Computed values

Q: What does HSE06 on r²SCAN geometries give for an O atom (bonded to 4 Zn; 2.95 Å from the defect) at an O vacancy (charge 0; the missing O was bonded to 2 Ga and 2 Zn; nearest metals Ga at 1.2 Å, Ga at 1.6 Å, Zn at 2.4 Å, Zn at 2.4 Å and Zn at 3.4 Å) in amorphous GaZnO_x (Ga/Zn = 1/1) (remark: such values missed their lab check; a learned potential made the glass)?
A: The ¹⁷O C_Q is 2.72 MHz.

Q: What does r²SCAN on HSE06 geometries give for Nb on a lattice site (NbC) in C (No. 227) (charge 0, spin 1/2, about D2d symmetry, nucleus: C with 4 C at 1.52 to 1.55 Å, 3.95 Å from the atom with the most spin, mean of 8 alike)?
A: The net unpaired spin inside the atomic Voronoi polyhedron is 0.003 electrons.

Task: estimate the B3LYP-D4/C-PCM with no outer waters result for aqueous [WF4(OH)2]²⁻ (octahedral, triplet).
Answer: maximum harmonic vibrational wavenumber 3747 cm⁻¹

Task: estimate the r²SCAN on HSE06 geometries result for a F–Mg defect pair (FO–MgAl) in α-Al2O3 (No. 167) (charge -1, spin 1/2, about C1 symmetry, nucleus: Al with 5 O at 1.83 to 2.00 Å, 2.69 Å from the atom with the most spin) (remark: this charge is never the stable one; the isotropic part lacks core polarization).
Answer: a_iso(²⁷Al) 203 MHz and b(²⁷Al) = (A∥ − A_iso)/2 10.2 MHz